DFT results

cyclo[CH2CHCHCHCHCHCHCH]* + * → cyclo[CHCHCHCHCHCHCHCH]* + H* on Al/Cu-terminated CuAl(001) of the η2 phase, Miller indices referred to axes with b < c < a; rev-vdW-DF2; length of the breaking C-H bond in the transition state 1.57 Å; imaginary frequency of the transition state (magnitude, rigid slab) 723 cm⁻¹; q_ads(TS), net Bader charge -1.26 e; ZPVE correction to the forward barrier height -0.18 eV
In-Zn-O in the amorphous phase (In:Zn at. ratio 2:1), O atom (bonded to 3 In and 1 Zn; 3.71 Å from the defect) at an O vacancy holding one H (charge -1; as H on metal; the missing O was bonded to 2 In and 2 Zn; nearest metals Zn at 1.8 Å, In at 1.8 Å, Zn at 2.3 Å, In at 2.3 Å and Zn at 3.3 Å); DFT (r2SCAN) (remark: not checked against measurements; a learned potential made the glass; the structure isn't a minimum in HSE06; it may ionize in a larger cell; metals trap two of the electrons, and in HSE06 such forms are almost never as stable as charge +1; without the cell's charged background, about 0.2 eV higher per unit of positive charge; with the core hole its sign may differ); initial-state O 1s binding energy relative to the average for oxygen in the defect-free film -0.17 eV; defect-induced initial-state shift in the O 1s binding energy of the same atom -0.27 eV
a free-standing (111) film of 6 cation layers cut from cubic (fluorite, Fm-3m) CeO2, 1×2 cell, bare, doped with 1 Hf for Ce per 102 Å² cell, dopants in the outermost cation layer; LDA on r²SCAN+rVV10 geometries (remark: the same calculation in r2SCAN+rVV10 missed its lab check); segregation energy from the film's middle (negative if favorable) 0.187 eV per Hf
clean Mo(110) surface, band of the antisymmetric Mo-C stretch of C bonded to three Mo and O (mixed with the skeletal bend at C bonded to three Mo and O; one mode per cell) at the reacting site after the step CoCp(CO)2 → Co(C5H5)(CO)* + CO*, supercell cross-section 1.1 nm²; r²SCAN+rVV10 (remark: not checked against measurements; the product may have lower forms); infrared intensity I⊥ (per cell, field perpendicular to the surface plane) 0.1 km/mol
GaAl7N8 (Cm), interstitial Ar, an ordered alloy; r²SCAN with HSE06 band edges (remark: the carriers may be the host's own; a lower state may be missing; a charge may not be stable; a further charge may be stable); highest stable charge state 4 e
step Mo(CO)6* → Mo(CO)5* + CO* on the tetragonal polymorph of MoSi2, (110) facet, Mo/Si-terminated; harmonic transition-state theory on optB88-vdW//rev-vdW-DF2 (remark: the same calculation in rev-vdW-DF2 missed its lab check on barriers; DFT didn't follow the whole path; the saddle is mainly another motion than the bond's breaking); log10 of the forward rate constant in s⁻¹ at 200 °C 9.1; log10 of the forward rate constant in s⁻¹ at 300 °C 9.7; log10 of the forward rate constant in s⁻¹ at 400 °C 10.1; reactive sticking coefficient at 300 °C (log10) 0.0
inward diffusion of H at the ferromagnetic Co(0001) surface, the most weakly bound atom of an adsorbed layer of 10.5 H atoms/nm² (5 per cell), with the others left on the surface, from its most stable site up to 2.15 Å deep to that 2.15 to 4.3 Å deep; RPBE on rescaled rev-vdW-DF2 geometries (remark: not checked against measurements); energy barrier for the entire pathway, neglecting zero-point vibrational energy 0.59 eV
GaP (gallium(III) phosphide), gallium-on-phosphorus antisite defect, spin state with total moment 2 μB for defect charge 0 and 1 μB for defect charge -1; HISS (remark: the spin is unsure; such values missed their lab check); vertical transition energy for radiative electron capture, initial charge state 0 1.19 eV; vertical defect-to-conduction-band transition energy, initial charge -1 1.82 eV; vertical optical emission energy, defect to valence band, charge -1 before capture 0.72 eV; vertical optical transition energy for hole ionization at q = 0 1.35 eV
aminated m-HfO2(001) with 3.8 bridging NH2/nm² and 3.8 bridging OH/nm², surface N atom (bonded to 2 H, and to C of the adsorbate; donating an H bond to O; 1.7 Å above the adsorbate-free surface's top heavy atom) beside reacted CoCp(CO)2 (turned into C7H7CoNO2 (with NH2 from the slab, on Hf)), areal coverage of 0.95 per square nanometer; r²SCAN+rVV10 (remark: the surface is metastable, as it has a lower form; other products may be lower); shortest N-H bond distance 1.00 Å; longest N-H bond distance 1.02 Å; N–C bond length to the adsorbate 1.33 Å; H···acceptor distance of the hydrogen bond donated to O 2.09 Å
amorphous indium gallium zinc oxide with an atomic ratio of In:Ga:Zn = 1:1:2, O atom (bonded to 1 Ga and 2 Zn; 3.77 Å from the defect) at an O vacancy holding one H (charge -1; as H on metal; the missing O was bonded to 1 In, 1 Ga and 2 Zn; nearest metals In at 1.7 Å, Zn at 2.1 Å, Zn at 2.2 Å, Ga at 2.6 Å and Ga at 3.5 Å); DFT (r2SCAN) (remark: not checked against measurements; a learned potential made the glass; metals trap two of the electrons, and in HSE06 such forms are almost never as stable as charge +1; without the cell's charged background, about 0.2 eV higher per unit of positive charge; with the core hole its sign may differ); initial-state O 1s binding energy relative to the average for oxygen in the defect-free film 0.23 eV; defect-induced initial-state shift in the O 1s binding energy of the same atom 0.30 eV
amorphous Ga2O3 network, one N2 molecule, energetically preferred site in one glass model, centered 2.12 Å from the nearest atom of the unperturbed network, closest approach N–O at 2.47 Å; rev-vdW-DF2 on r²SCAN+rVV10 geometries (remark: not checked against measurements; a learned potential made the glass); solution energy E_sol (gas-phase reference, negative = bound) 1.22 eV
Na adatom on W(110); RPBE (remark: the same calculation in r2SCAN+rVV10 missed its lab check on barriers); hopping diffusion barrier E_hop along the lowest-barrier direction 0.047 eV
In-Ga-O in the amorphous phase (In:Ga at. ratio 1:5), O atom (bonded to 2 In and 1 Ga at 1.88 to 2.09 Å), pristine structure from quench run 7; LAK on r²SCAN geometries (remark: such values missed their lab check; a learned potential made the glass); ¹⁷O quadrupole coupling C_Q (eQV_zz/h) 5.43 MHz
the aqueous cleavage of the Si-O bond of SiF3-OTi(OH)3 (a cluster model of a silicate of Ti) by HF with H3O⁺, 3 further explicit waters, etchant at 1 mol/L, its parts already together, associative path; B3LYP-D4/C-PCM (remark: this method missed its lab check; the metal has fewer neighbors than in many solids, so may react far more easily than its film; the metal may hold too few waters; forms with a further bridge, which can be much lower, were left out); Gibbs free energy increase at 25 °C between the two points that define the ωB97M-V barrier 29.5 kJ/mol
Sn4AuNi2 (#166); DFT (r2SCAN) (remark: not checked against measurements); squared Drude plasma frequency (ħω_p)² along a 42.0 eV²; c-axis Drude plasma energy squared 17.4 eV²
pristine α-Al2O3(0001), band of the antisymmetric N-C stretch of CH3 bonded to N (the lower in wavenumber of 2 such; one mode per cell) at the reacting site after the step SiMe2(NMe2)2 → SiMe2(NMe2)* + NMe2*, supercell cross-section 1.4 nm²; DFT-PBEsol (remark: other bonds also changed, which the equation doesn't show; the product may have lower forms); mean bond length ⟨r⟩ of the stretching bonds 1.485 Å
rhombohedral LAO (#167), palladium dopant on an aluminum site; DD-RSH-CAM (remark: a charge may not be stable); zero-phonon line energy E_ZPL for capture of a hole by the defect with charge -1 3.26 eV; lattice relaxation energy for hole capture by the -1 charge state 1.36 eV; average phonon energy for hole capture in charge state -1 78 meV; Huang–Rhys factor (lower bound) for hole capture in the -1 charge state 17.5; classical barrier for nonradiative hole capture in charge state -1 0.67 eV; peak photon energy emitted if hole capture by the -1 charge state is radiative 1.90 eV
amorphous In-Zn oxide (In:Zn = 5:1), In atom (bonded to 6 O; 3.06 Å from the defect) at interstitial H (charge +1; as a hydroxyl; nearest metals Zn at 2.5 Å, In at 2.6 Å, In at 2.7 Å, In at 2.9 Å and In at 3.1 Å); DFT (r2SCAN) (remark: such values missed their lab check, which had only other elements; a learned potential made the glass); ¹¹⁵In quadrupole coupling C_Q (eQV_zz/h) -143 MHz; asymmetry ηQ of the quadrupole coupling tensor 0.27
ligand-exchange pathway from B(CH3)3 + GeH4 to BH(CH3)2 + GeH3CH3 in the gas phase; ωB97X-D3(BJ); r_B–H (new bond in product 1) 1.21 Å; Mayer bond index for the B-H bond formed in the first product 0.98; Hirshfeld charge q(B) in the first product 0.19 e; length of the newly formed Ge–C bond in the second product 1.95 Å; Mayer bond order of the second product's new germanium–carbon bond 1.06; net charge on Ge in the second product from Hirshfeld population analysis 0.28 e
aqueous cleavage of the Ti-N bond of Ti(NH2)3-NHTi(NH2)3 (a cluster model of a nitrogen-rich nitride of Ti) by HF with H3O⁺, 3 additional explicit water molecules, 1 M preassociated etchant, incoming ligand binds to the metal first; ωB97M-V/C-PCM//B3LYP-D4 (remark: this method missed its lab check; includes the metal's uptake of water; the metal may hold too few waters; forms with a further bridge, which can be much lower, were left out); ΔG(INT) relative to isolated reactants (bond unbroken, new metal-bound group other than H₂O, T = 25 °C) -576.1 kJ/mol; Gibbs energy of the Ti–N cleavage transition state (TS2) at 25 °C measured from the reactants at infinite separation -524.5 kJ/mol
clean Si(001)-2×1, with its top two layers of Ge, band of the Ge-H stretch of GeH bonded to three Ge (one mode per cell) at the reacting site after the step AsH3(g) → AsH2* + H* (at the two atoms of one dimer (bare Ge and bare Ge)), 2.4 nm² cell; rev-vdW-DF2 (remark: the product may have lower forms); harmonic frequency ω 1971 cm⁻¹
AlN (aluminum nitride), zirconium–scandium defect pair (Zr(Al)–Sc(Al)), charge 0, spin 1/2, about C1 symmetry, nucleus: Al with 4 N at 1.84 to 1.91 Å, 5.35 Å from the atom with the most spin; hybrid DFT (HSE06) (remark: the isotropic part lacks core polarization); ²⁷Al isotropic hyperfine coupling constant 15.3 MHz; axial part b of the aluminum-27 hyperfine interaction (A∥ = A_iso + 2b) 0.73 MHz
α-cristobalite SiO2(101) with 4.9 single silanols per nm², reaction O-Si(OEt)3* + NH2 → O-Si(OEt)2(OCHMe)* + NH3 (hydrogen abstraction by a radical; following O-H* + Si(OEt)4 → O-Si(OEt)3* + EtOH; the grafted Si is bonded to one O of the surface), 1.63 nm² cell; HSE06-D3(BJ)//r²SCAN+rVV10 (remark: not checked against measurements; depends by tenths of an eV on whether the radical is hydrogen-bonded; depends on whether the radical takes a hydrogen bond); forward barrier from the adsorbed state 0.25 eV; energy of the transition state with respect to the infinitely separated reactants 0.10 eV; reverse barrier from the adsorbed products 0.85 eV; overall barrier for reaction and desorption, taken as the largest uphill energy difference from any earlier to any later state 0.26 eV
amorphous SiO2 on amorphous InGaZnO4, O atom (bonded to 1 Si at 1.64 Å and 2 In at 2.13 to 2.34 Å; 2.8 Å from the defect's centre; 0.1 Å into the amorphous SiO2 from the interface) at an O vacancy with added NH (charge 0; 1.6 Å into the amorphous InGaZnO4 from the interface) in a stack; HSE06 ΔSCF (remark: atoms' shifts narrowly missed their lab check; one small model of the interface); change in the same atom's O 1s binding energy on introducing the defect -0.26 eV